Computed values

With r2SCAN+rVV10, we obtain for the (02-21) surface of PbSn3O8 in R-3 a specific surface energy of 1.38 J/m2.

With r2SCAN+rVV10, we obtain for Bi2TeS2 in R3m, #160 a lattice contribution to the thermal conductivity at 300 K, maximized over direction (Boltzmann equation, r2SCAN functional) of 2.12 W/(m·K).

Calculations on the (21-2) surface of ScWB4 in P2/m with DFT (r2SCAN) yield a work function φ of 4.47 eV.

With DFT (r2SCAN), we obtain for the (100) surface of ReRuOs in Ama2 a specific surface energy of 3.00 J/m2.